Calculated properties

We ran HSE06 on LaO2 (space group I4/mmm) and found that its N(E) within ~0.2 eV of EF is 0.317 states/eV per atom and its avg. Fermi velocity vF is 6.743 10⁵ m/s.
We ran LDA on AgAl4Si (space group R-3m) and found that its N(E) within ~0.2 eV of EF is 0.287 states/eV per atom.
We ran PBEsol on InGa4N2As3 (space group R3m) and found that its N(E) within ~0.2 eV of EF is 0.097 states/eV per atom, its arithmetic mean of the Voigt and Reuss shear moduli is 39.16 GPa, its VRH Young's modulus is 102.0 GPa, its elastic stiffness coefficient c11 is 138.7 GPa, its elastic stiffness coefficient c12 is 63.61 GPa and its elastic stiffness coefficient c13 is 48.16 GPa.
We ran LDA on CaPtAsN (space group P4/nmm) and found that its N(E) within ~0.2 eV of EF is 0.413 states/eV per atom.